First-principles data

Task: estimate the r²SCAN + spin-orbit coupling result for Li3Au in #225 (r2SCAN structure) (remark: the lattice has imaginary phonons at 295 K in one or more functionals).
Answer: ballistic conductance per area (across the (001) plane) 0.595 ×10¹⁵ S/m², ballistic conductance per area (across the (110) plane) 0.548 ×10¹⁵ S/m² and ballistic conductance per area (across the (111) plane) 0.587 ×10¹⁵ S/m²

Task: estimate the hybrid DFT (HSE06) result for Pd3S in Cmcm (r2SCAN structure, axes b < c < a).
Answer: ballistic conductance per area (across the (111) plane) 0.245 ×10¹⁵ S/m²

Q: What does DFT (PBEsol) give for LuNi2Si2 in I4/mmm (remark: not checked against measurements)?
A: The ballistic conductance per area (across the (001) plane) is 0.905 ×10¹⁵ S/m², the ballistic conductance per area (across the (100) plane) is 0.714 ×10¹⁵ S/m², the ballistic conductance per area (across the (110) plane) is 0.680 ×10¹⁵ S/m², the ballistic conductance per area (across the (101) plane) is 0.759 ×10¹⁵ S/m², the ballistic conductance per area (across the (111) plane) is 0.710 ×10¹⁵ S/m² and the ballistic conductance per area (mean over all planes) is 0.789 ×10¹⁵ S/m².

Task: estimate the DFT (r2SCAN) result for LaGeI in P-3m1 (r2SCAN structure) (remark: without dispersion, so weakly bound layers or chains may lie too far apart).
Answer: ballistic conductance per area (across the (0001) plane) 0.0239 ×10¹⁵ S/m², ballistic conductance per area (across the (10-10) plane) 0.243 ×10¹⁵ S/m², ballistic conductance per area (across the (11-20) plane) 0.253 ×10¹⁵ S/m² and ballistic conductance per area (across the (10-11) plane) 0.231 ×10¹⁵ S/m²

Q: What does r²SCAN + spin-orbit coupling give for scandium monogermanide (ScGe) in #63 (r2SCAN structure, axes c < a < b)?
A: The ballistic conductance per area (across the (001) plane) is 0.777 ×10¹⁵ S/m², the ballistic conductance per area (across the (100) plane) is 0.231 ×10¹⁵ S/m², the ballistic conductance per area (across the (010) plane) is 0.316 ×10¹⁵ S/m², the ballistic conductance per area (across the (110) plane) is 0.253 ×10¹⁵ S/m², the ballistic conductance per area (across the (101) plane) is 0.579 ×10¹⁵ S/m² and the ballistic conductance per area (across the (011) plane) is 0.731 ×10¹⁵ S/m².

Task: estimate the DFT (PBEsol) result for CaZn2Al2 in I4/mmm (remark: not checked against measurements).
Answer: ballistic conductance per area (across the (001) plane) 0.591 ×10¹⁵ S/m², ballistic conductance per area (across the (100) plane) 0.648 ×10¹⁵ S/m², ballistic conductance per area (across the (110) plane) 0.654 ×10¹⁵ S/m², ballistic conductance per area (across the (101) plane) 0.674 ×10¹⁵ S/m², ballistic conductance per area (across the (111) plane) 0.662 ×10¹⁵ S/m² and ballistic conductance per area (mean over all planes) 0.657 ×10¹⁵ S/m²

Q: What does LAK give for BaZn5 in #63 (r2SCAN structure, axes c < b < a)?
A: The ballistic conductance per area (across the (001) plane) is 0.442 ×10¹⁵ S/m², the ballistic conductance per area (across the (100) plane) is 0.321 ×10¹⁵ S/m², the ballistic conductance per area (across the (010) plane) is 0.379 ×10¹⁵ S/m², the ballistic conductance per area (across the (110) plane) is 0.356 ×10¹⁵ S/m², the ballistic conductance per area (across the (101) plane) is 0.426 ×10¹⁵ S/m² and the ballistic conductance per area (across the (011) plane) is 0.426 ×10¹⁵ S/m².

Q: What does DFT (PBEsol) give for ReAl12 in #204 (r2SCAN structure)?
A: The ballistic conductance per area (across the (001) plane) is 0.308 ×10¹⁵ S/m², the ballistic conductance per area (across the (110) plane) is 0.327 ×10¹⁵ S/m² and the ballistic conductance per area (across the (111) plane) is 0.325 ×10¹⁵ S/m².

Task: estimate the DFT (r2SCAN) result for ZrRhGe in #62 (r2SCAN structure, axes b < a < c).
Answer: ballistic conductance per area (across the (111) plane) 0.450 ×10¹⁵ S/m²

Task: estimate the hybrid DFT (HSE06) result for nickel disilicide (NiSi2) in #225 (remark: not checked against measurements).
Answer: ballistic conductance per area (across the (001) plane) 0.500 ×10¹⁵ S/m², ballistic conductance per area (across the (110) plane) 0.535 ×10¹⁵ S/m², ballistic conductance per area (across the (111) plane) 0.570 ×10¹⁵ S/m² and ballistic conductance per area (mean over all planes) 0.540 ×10¹⁵ S/m²

Task: estimate the hybrid DFT (HSE06) result for Cu2As in #129 (r2SCAN structure).
Answer: ballistic conductance per area (across the (001) plane) 0.576 ×10¹⁵ S/m², ballistic conductance per area (across the (100) plane) 0.760 ×10¹⁵ S/m², ballistic conductance per area (across the (110) plane) 0.759 ×10¹⁵ S/m², ballistic conductance per area (across the (101) plane) 0.703 ×10¹⁵ S/m² and ballistic conductance per area (across the (111) plane) 0.729 ×10¹⁵ S/m²

Q: What does DFT (PBEsol) give for CaPtIn in #62 (r2SCAN structure, axes b < a < c)?
A: The ballistic conductance per area (across the (111) plane) is 0.512 ×10¹⁵ S/m².

Q: What does DFT (PBEsol) give for C15 KBi2 (r2SCAN structure) (remark: without dispersion, so weakly bound layers or chains may lie too far apart)?
A: The ballistic conductance per area (across the (001) plane) is 0.509 ×10¹⁵ S/m², the ballistic conductance per area (across the (110) plane) is 0.514 ×10¹⁵ S/m² and the ballistic conductance per area (across the (111) plane) is 0.462 ×10¹⁵ S/m².

Task: estimate the TASK result for Re3N in #187 (remark: not checked against measurements).
Answer: ballistic conductance per area (across the (0001) plane) 0.983 ×10¹⁵ S/m², ballistic conductance per area (across the (10-10) plane) 0.725 ×10¹⁵ S/m², ballistic conductance per area (across the (11-20) plane) 0.737 ×10¹⁵ S/m², ballistic conductance per area (across the (10-11) plane) 0.814 ×10¹⁵ S/m² and ballistic conductance per area (mean over all planes) 0.879 ×10¹⁵ S/m²

Task: estimate the r²SCAN + spin-orbit coupling result for Ti5Ge3 in #193 (r2SCAN structure).
Answer: ballistic conductance per area (across the (0001) plane) 0.376 ×10¹⁵ S/m², ballistic conductance per area (across the (10-10) plane) 0.263 ×10¹⁵ S/m², ballistic conductance per area (across the (11-20) plane) 0.264 ×10¹⁵ S/m² and ballistic conductance per area (across the (10-11) plane) 0.355 ×10¹⁵ S/m²

Task: estimate the DFT (r2SCAN) result for MgNi2P in #62 (r2SCAN structure, axes c < b < a).
Answer: ballistic conductance per area (across the (111) plane) 0.322 ×10¹⁵ S/m²

Task: estimate the TASK result for Ti3B4 in #71 (remark: not checked against measurements).
Answer: ballistic conductance per area (across the (111) plane) 0.609 ×10¹⁵ S/m² and ballistic conductance per area (mean over all planes) 0.535 ×10¹⁵ S/m²

Task: estimate the DFT (r2SCAN) result for WCoB in #62 (r2SCAN structure, axes b < a < c).
Answer: ballistic conductance per area (across the (111) plane) 0.219 ×10¹⁵ S/m²

Q: What does DFT (r2SCAN) give for SrNi2P2 in #139 (r2SCAN structure)?
A: The ballistic conductance per area (across the (001) plane) is 0.384 ×10¹⁵ S/m², the ballistic conductance per area (across the (100) plane) is 0.821 ×10¹⁵ S/m², the ballistic conductance per area (across the (110) plane) is 0.805 ×10¹⁵ S/m², the ballistic conductance per area (across the (101) plane) is 0.793 ×10¹⁵ S/m² and the ballistic conductance per area (across the (111) plane) is 0.792 ×10¹⁵ S/m².

Task: estimate the r²SCAN + spin-orbit coupling result for BaZnSi in #194 (r2SCAN structure).
Answer: ballistic conductance per area (across the (0001) plane) 0.0774 ×10¹⁵ S/m², ballistic conductance per area (across the (10-10) plane) 0.152 ×10¹⁵ S/m², ballistic conductance per area (across the (11-20) plane) 0.152 ×10¹⁵ S/m² and ballistic conductance per area (across the (10-11) plane) 0.146 ×10¹⁵ S/m²

Q: What does r²SCAN + spin-orbit coupling give for barium metal (Ba) in #63 (r2SCAN structure, axes a < c < b) (remark: the structure isn't fully relaxed; the lattice has imaginary phonons at 295 K in one or more functionals)?
A: The ballistic conductance per area (across the (111) plane) is 0.229 ×10¹⁵ S/m².

Q: What does DFT (r2SCAN) give for AuCd-type MoPt (remark: not checked against measurements)?
A: The ballistic conductance per area (across the (001) plane) is 0.453 ×10¹⁵ S/m², the ballistic conductance per area (across the (100) plane) is 0.749 ×10¹⁵ S/m², the ballistic conductance per area (across the (010) plane) is 0.841 ×10¹⁵ S/m², the ballistic conductance per area (across the (110) plane) is 0.896 ×10¹⁵ S/m², the ballistic conductance per area (across the (101) plane) is 0.667 ×10¹⁵ S/m² and the ballistic conductance per area (across the (011) plane) is 0.804 ×10¹⁵ S/m².

Q: What does r²SCAN + spin-orbit coupling give for Sc3RuC4 in #71 (r2SCAN structure, axes a < b < c) (remark: the lattice has imaginary phonons at 295 K in one or more functionals)?
A: The ballistic conductance per area (across the (001) plane) is 0.140 ×10¹⁵ S/m², the ballistic conductance per area (across the (100) plane) is 0.326 ×10¹⁵ S/m², the ballistic conductance per area (across the (010) plane) is 0.410 ×10¹⁵ S/m², the ballistic conductance per area (across the (110) plane) is 0.324 ×10¹⁵ S/m², the ballistic conductance per area (across the (101) plane) is 0.318 ×10¹⁵ S/m² and the ballistic conductance per area (across the (011) plane) is 0.392 ×10¹⁵ S/m².

Task: estimate the LAK result for β-zirconium monosilicide (r2SCAN structure, axes c < a < b).
Answer: ballistic conductance per area (across the (111) plane) 0.312 ×10¹⁵ S/m²

Q: What does r²SCAN + spin-orbit coupling give for HfOsSi in #189 (remark: not checked against measurements; the lattice has imaginary phonons at 295 K in one or more functionals)?
A: The ballistic conductance per area (across the (0001) plane) is 0.817 ×10¹⁵ S/m², the ballistic conductance per area (across the (10-10) plane) is 0.248 ×10¹⁵ S/m², the ballistic conductance per area (across the (11-20) plane) is 0.246 ×10¹⁵ S/m², the ballistic conductance per area (across the (10-11) plane) is 0.712 ×10¹⁵ S/m² and the ballistic conductance per area (mean over all planes) is 0.504 ×10¹⁵ S/m².

Task: estimate the hybrid DFT (HSE06) result for sodium thallide (NaTl) in #227 (r2SCAN structure) (remark: the lattice has imaginary phonons at 295 K in one or more functionals).
Answer: ballistic conductance per area (across the (001) plane) 0.298 ×10¹⁵ S/m², ballistic conductance per area (across the (110) plane) 0.290 ×10¹⁵ S/m² and ballistic conductance per area (across the (111) plane) 0.294 ×10¹⁵ S/m²

Task: estimate the LAK result for Bi2Nb3S6 in #193 (r2SCAN structure).
Answer: ballistic conductance per area (across the (0001) plane) 0.131 ×10¹⁵ S/m², ballistic conductance per area (across the (10-10) plane) 0.236 ×10¹⁵ S/m², ballistic conductance per area (across the (11-20) plane) 0.238 ×10¹⁵ S/m² and ballistic conductance per area (across the (10-11) plane) 0.239 ×10¹⁵ S/m²

Task: estimate the r²SCAN + spin-orbit coupling result for LaMg2Ni in #63 (r2SCAN structure, axes a < c < b).
Answer: ballistic conductance per area (across the (111) plane) 0.440 ×10¹⁵ S/m²

Q: What does hybrid DFT (HSE06) give for PtGa in P213 (r2SCAN structure)?
A: The ballistic conductance per area (across the (001) plane) is 0.279 ×10¹⁵ S/m², the ballistic conductance per area (across the (110) plane) is 0.278 ×10¹⁵ S/m² and the ballistic conductance per area (across the (111) plane) is 0.283 ×10¹⁵ S/m².

Task: estimate the r²SCAN + spin-orbit coupling result for EuGe2-type strontium digermanide (r2SCAN structure).
Answer: ballistic conductance per area (across the (0001) plane) 0.0435 ×10¹⁵ S/m², ballistic conductance per area (across the (10-10) plane) 0.0796 ×10¹⁵ S/m², ballistic conductance per area (across the (11-20) plane) 0.0801 ×10¹⁵ S/m² and ballistic conductance per area (across the (10-11) plane) 0.0691 ×10¹⁵ S/m²

Task: estimate the r²SCAN + spin-orbit coupling result for Os2Al3 in #139 (r2SCAN structure).
Answer: ballistic conductance per area (across the (001) plane) 0.211 ×10¹⁵ S/m², ballistic conductance per area (across the (100) plane) 0.547 ×10¹⁵ S/m², ballistic conductance per area (across the (110) plane) 0.542 ×10¹⁵ S/m², ballistic conductance per area (across the (101) plane) 0.537 ×10¹⁵ S/m² and ballistic conductance per area (across the (111) plane) 0.538 ×10¹⁵ S/m²

Task: estimate the r²SCAN + spin-orbit coupling result for LiSnS2 in #166 (r2SCAN structure) (remark: the lattice has imaginary phonons at 295 K in one or more functionals).
Answer: ballistic conductance per area (across the (0001) plane) 0.347 ×10¹⁵ S/m², ballistic conductance per area (across the (10-10) plane) 0.386 ×10¹⁵ S/m², ballistic conductance per area (across the (11-20) plane) 0.385 ×10¹⁵ S/m² and ballistic conductance per area (across the (10-11) plane) 0.380 ×10¹⁵ S/m²